DFT results

1. Cu3In (Pmmn, orthorhombic): hybrid DFT (HSE06) volume 14.3 Å³ per atom
2. Zr2Ta2NbCo (C2/m, monoclinic), +2% uniaxial strain along [001], other dimensions held: DFT (r2SCAN) density of states within about 0.2 eV of the Fermi level 0.658 states/eV per atom, energy relative to the unstrained cell 5.532 meV/atom, uniaxial stress, positive in tension 4.831 GPa
3. Mg2Y2Rh4SnSi3 (C2/m, monoclinic), P-1 order with 46% unlike pairs: vdW-DF2 (remark: doubtful: it includes the strain energy of another functional's geometry) energy relative to the Cm order -5.958 meV/atom
4. ordered Sn2.5Si0.5N4 (R-3m, rhombohedral): AM05 hole mass (harmonic mean over directions) 0.783 m_e